Computed values

- SiOCH-like methylated a-SiO2 (2.8 Si-CH3/nm², 1.4 OH/nm²) after MoOF4 has reacted with surface O-H to give surface O-MoOF3 and release HF, reaction MoOF3* + H2 → MoHF3(OH)*, cell footprint 1.45 nm²: r²SCAN+rVV10 (remark: one patch of a glass that a learned potential made; the reference surface relaxed to a lower form; the slab may have a lower form) H–O separation at the saddle point for the bond that forms 1.21 Å, Mo–H separation at the saddle point for the bond that forms 1.85 Å, transition-state distance of the cleaved H-H bond 1.08 Å, minimum possible magnitude of the transition state's imaginary frequency 1601 1/cm